Computed values

formula	space group	method	remark	E_f [eV per atom]	experiment
PdZrGe	Pnma, No. 62	GGA-PBEsol	-	-0.98	-
digallium pentatelluride (Ga2Te5)	C2/m, No. 12	DFT-LDA	-	-0.21	-
Y4N3	I4/mmm	r²SCAN	-	-1.63	-
Pd8CuGe2	Immm	r²SCAN	-	-0.33	-
CoCaBaN2	C2/m, No. 12	GGA-PBEsol	-	-0.62	-
PtHfGe	Pnma, No. 62	r²SCAN	-	-0.98	-
BaH4O2Br2	C2/c, No. 15	HSE	-	-1.55	formation enthalpy = -1365 kJ/mol, or -1.572 eV/atom (monoclinic, 298 K)
SrMg2O3	Immm	r²SCAN	-	-2.90	-
Zr3HfCN3	P4mm, No. 99	r²SCAN	-	-1.75	-
Zr3NbBi	C2/m	SevenNet-0 (machine-learned potential)	doubtful: it relaxed to a cell whose proportions differ from the given one's by over 8%	-0.10	-
CrSi2-type tantalum digermanide	-	SevenNet-0 (machine-learned potential)	-	-0.26	-
GeTiO4	Pmmm, No. 47	SevenNet-0 (machine-learned potential)	-	-2.35	-